First-principles data

[r2SCAN meta-GGA] Sr3Cu3Zn (Cmcm): unscreened Drude ħω_p = 2.77 eV, lowest unscreened intraband plasma energy over electric-field directions = 1.79 eV, first (lowest) plasmon energy = 7.62 eV, negative of the ratio of the real to the imaginary part of the permittivity at 633 nm = 0.91, solar-weighted absorptance of an optically thick sample = 31 %, luminous transmittance of a 10 nm thick film = 40 %
[r2SCAN meta-GGA] Pt2In2Ga (Immm): unscreened Drude ħω_p = 6.82 eV, lowest unscreened intraband plasma energy over electric-field directions = 5.47 eV, first (lowest) plasmon energy = 13.87 eV, negative of the ratio of the real to the imaginary part of the permittivity at 633 nm = 0.40, solar-weighted absorptance of an optically thick sample = 36 %, luminous transmittance of a 10 nm thick film = 34 %
[r2SCAN meta-GGA] Cu2NiSi (P4/mmm): unscreened Drude ħω_p = 7.18 eV, lowest unscreened intraband plasma energy over electric-field directions = 6.45 eV, first (lowest) plasmon energy = 18.87 eV, negative of the ratio of the real to the imaginary part of the permittivity at 633 nm = 0.35, solar-weighted absorptance of an optically thick sample = 35 %, luminous transmittance of a 10 nm thick film = 33 %
[r2SCAN meta-GGA] LaPt2Si2 (P4/nmm): unscreened Drude ħω_p = 4.60 eV, lowest unscreened intraband plasma energy over electric-field directions = 2.46 eV, first (lowest) plasmon energy = 16.37 eV, negative of the ratio of the real to the imaginary part of the permittivity at 633 nm = 0.04, solar-weighted absorptance of an optically thick sample = 44 %, luminous transmittance of a 10 nm thick film = 38 %
[r2SCAN meta-GGA] LaAuAl5 (P4/mmm): unscreened Drude ħω_p = 5.07 eV, lowest unscreened intraband plasma energy over electric-field directions = 3.42 eV, first (lowest) plasmon energy = 14.35 eV, solar-weighted absorptance of an optically thick sample = 37 %, luminous transmittance of a 10 nm thick film = 18 %, spectral width of the indefinite-permittivity range = 0.00 eV
[r2SCAN meta-GGA] Pd6Cu5Au (Cmmm): unscreened Drude ħω_p = 5.40 eV, lowest unscreened intraband plasma energy over electric-field directions = 5.23 eV, negative of the ratio of the real to the imaginary part of the permittivity at 633 nm = 0.45, solar-weighted absorptance of an optically thick sample = 35 %, luminous transmittance of a 10 nm thick film = 26 %, spectral width of the indefinite-permittivity range = 0.00 eV
[r2SCAN meta-GGA] Sc4Ir5Zn (P4/mmm): unscreened Drude ħω_p = 4.90 eV, first (lowest) plasmon energy = 13.18 eV, negative of the ratio of the real to the imaginary part of the permittivity at 633 nm = 0.47, solar-weighted absorptance of an optically thick sample = 40 %, luminous transmittance of a 10 nm thick film = 36 %, spectral width of the indefinite-permittivity range = 0.00 eV
[r2SCAN meta-GGA] Cu2AlS3 (Cc): unscreened Drude ħω_p = 2.50 eV, lowest unscreened intraband plasma energy over electric-field directions = 2.12 eV, first (lowest) plasmon energy = 1.67 eV, width Δ(ħω) of the transparency band above the plasmon = 0.00 eV, solar-weighted absorptance of an optically thick sample = 70 %, luminous transmittance of a 10 nm thick film = 89 %
[r2SCAN meta-GGA] MoNi4Pt3 (I4/mmm): unscreened Drude ħω_p = 4.16 eV, lowest unscreened intraband plasma energy over electric-field directions = 3.50 eV, first (lowest) plasmon energy = 22.81 eV, negative of the ratio of the real to the imaginary part of the permittivity at 633 nm = 0.45, solar-weighted absorptance of an optically thick sample = 28 %, luminous transmittance of a 10 nm thick film = 12 %
[r2SCAN meta-GGA] Ba2Zn2GeSi (P-6m2): unscreened Drude ħω_p = 1.99 eV, lowest unscreened intraband plasma energy over electric-field directions = 1.14 eV, first (lowest) plasmon energy = 10.72 eV, solar-weighted absorptance of an optically thick sample = 59 %, luminous transmittance of a 10 nm thick film = 41 %, spectral width of the indefinite-permittivity range = 0.00 eV
[r2SCAN meta-GGA] Au4AlSn5 (C2/m): unscreened Drude ħω_p = 5.58 eV, lowest unscreened intraband plasma energy over electric-field directions = 3.82 eV, first (lowest) plasmon energy = 11.25 eV, negative of the ratio of the real to the imaginary part of the permittivity at 633 nm = 0.70, solar-weighted absorptance of an optically thick sample = 26 %, luminous transmittance of a 10 nm thick film = 18 %
[r2SCAN meta-GGA] AgZnIn2 (R-3m): unscreened Drude ħω_p = 8.09 eV, lowest unscreened intraband plasma energy over electric-field directions = 6.56 eV, first (lowest) plasmon energy = 10.57 eV, negative of the ratio of the real to the imaginary part of the permittivity at 633 nm = 1.2, solar-weighted absorptance of an optically thick sample = 17 %, luminous transmittance of a 10 nm thick film = 16 %